Within WC, Zn4CdSSe4 in I-4m2 is found to have a hole mass (harmonic mean over directions) of 0.249 m_e.
Pt2TiZrSi2 in P-4m2 was studied in r²SCAN+D3(BJ), where its hole mass (harmonic mean over directions) equals 0.573 m_e.
Within PBEsol, ZnMg4Se5 in I-4m2 is found to have a hole mass (harmonic mean over directions) of 0.493 m_e, a shear modulus (Hill average) of 16.81 GPa, a Young's modulus (Hill average) of 45.40 GPa, an elastic constant C11 of 79.20 GPa and an elastic constant C12 of 27.71 GPa.
InRbBr6 in P1 was studied in LDA (remark: doubtful), where its hole mass (harmonic mean over directions) equals 2.381 m_e.
Within TASK, GaAlAsBi in Pmc2_1 (remark: doubtful: the gap is so narrow that the bands may be inverted) is found to have a hole mass (harmonic mean over directions) of 0.076 m_e.
Ag2SrS2 in P-3m1 was studied in WC, where its hole mass (harmonic mean over directions) equals 0.313 m_e.
Al4B2N4AsP in Cm was studied in r2SCAN, where its hole mass (harmonic mean over directions) equals 0.403 m_e.
La2Sr3O6 in I4/mmm was studied in r2SCAN (remark: doubtful), where its hole mass (harmonic mean over directions) equals 1.474 m_e.
Within rVV10, PbB2O3F2 in P31m (remark: doubtful) is found to have a hole mass (harmonic mean over directions) of 1.945 m_e.
Within rev-vdW-DF2, SnHfGe2O8 in Cm (remark: doubtful) is found to have a hole mass (harmonic mean over directions) of 6.407 m_e.
InScYN3 in P3m1 was studied in WC (remark: doubtful), where its hole mass (harmonic mean over directions) equals 0.531 m_e.
Ba3SSe2 in Immm was studied in TASK, where its hole mass (harmonic mean over directions) equals 0.666 m_e.
Within M11-L, Al7As4Sb3 in R3m is found to have a hole mass (harmonic mean over directions) of 0.408 m_e.
Within r2SCAN, Au2RbKCs2P2 in Pm (remark: doubtful) is found to have a hole mass (harmonic mean over directions) of 1.382 m_e.
IrLiRb2I4Br2 in C2/m was studied in r2SCAN, where its hole mass (harmonic mean over directions) equals 1.879 m_e, its highest zone-centre vibration of the computed cell equals 320.8 cm⁻¹ and its energy of mixing from Rb2LiIrBr6 and Rb2LiIrI6 in the P-3m1 structure equals -2.433 meV/atom.
Within PBEsol, Zn3CaO4 in Amm2 (remark: doubtful) is found to have a hole mass (harmonic mean over directions) of 0.748 m_e.
Within LDA+U, Cd2Cu2KCsS4 in Cmm2 is found to have a hole mass (harmonic mean over directions) of 1.226 m_e and a highest zone-centre vibration of the computed cell of 410.7 cm⁻¹.
BiCaBO4 in C2/m was studied in r2SCAN, where its hole mass (harmonic mean over directions) equals 1.185 m_e.
YLi2RbCl6 in R-3 was studied in TASK (remark: doubtful), where its hole mass (harmonic mean over directions) equals 1.963 m_e.
Within LDA, ZrAg2K2S4 in C222 (remark: doubtful) is found to have a hole mass (harmonic mean over directions) of 0.817 m_e.
Within rVV10, BiSb3S6 in Pm (remark: doubtful) is found to have a hole mass (harmonic mean over directions) of 0.384 m_e.
Within PBEsol, BaLi4N2 in I4_1/amd is found to have a hole mass (harmonic mean over directions) of 1.940 m_e, a shear modulus (Hill average) of 21.59 GPa, a Young's modulus (Hill average) of 57.01 GPa, an elastic constant C11 of 118.6 GPa and an elastic constant C12 of 9.71 GPa.
BiYO4 in C2/c was studied in r2SCAN, where its hole mass (harmonic mean over directions) equals 3.309 m_e.
Within vdW-DF3-opt1, gallium vanadate in Cmcm is found to have a hole mass (harmonic mean over directions) of 1.734 m_e.